Computed values

Pb2ZnO2Cl2 (space group #12) was studied in hybrid DFT (HSE06), where its calculated minimum vertical band gap equals 3.651 eV. K2HfClBr5 (space group I4mm) (on the lattice of Rb2HfClBr5) was studied in TASK, where its calculated minimum vertical band gap equals 4.514 eV. Mg2CdZnS4 (space group P3m1) (+1.2% biaxial strain in the (0001) plane) was studied in LAK, where its calculated minimum vertical band gap equals 2.827 eV. LuSeO3F (space group #2) (-1.5% biaxial strain in the (001) plane, other dimensions held) was studied in hybrid DFT (HSE06) (remark: doubtful), where its calculated minimum vertical band gap equals 5.541 eV, its E(ε) − E(0) equals 4.963 meV/atom and its mean in-plane stress (negative in compression) equals -2.966 GPa. CsKNaYCl6 (space group #216) was studied in hybrid DFT (HSE06), where its calculated minimum vertical band gap equals 6.357 eV. Within DFT (r2SCAN), Pb2ZrSnO6 (space group #25) (+1% biaxial strain in the (001) plane) is found to have a calculated minimum vertical band gap of 3.220 eV. Al4BP5 (space group #160) was studied in DFT-PBEsol, where its calculated minimum vertical band gap equals 1.069 eV. Ba3Sc4O9 (space group #148) (-3% biaxial strain in the (0001) plane, other dimensions held) was studied in hybrid DFT (HSE06), where its calculated minimum vertical band gap equals 5.294 eV. Within DFT-PBEsol, tristrontium dinitride (space group #12) is found to have a calculated minimum vertical band gap of 0.843 eV. Within HSE06+D3(BJ), C4H10O (space group #1) (remark: doubtful: the cell isn't fully relaxed) is found to have a calculated minimum vertical band gap of 7.529 eV and a hole effective mass mh* harmonically averaged over directions of 7.434 m₀. Within DFT (r2SCAN), Cu2CdSnSeTe3 (space group #8) (-2% uniaxial strain along [100]) (remark: doubtful: the gap is so narrow that the bands may be crossed or inverted) is found to have a calculated minimum vertical band gap of 0.122 eV. Within DFT-PBEsol, Mg3Hg5S8 (space group #160) (at 3 GPa) is found to have a calculated minimum vertical band gap of 0.351 eV.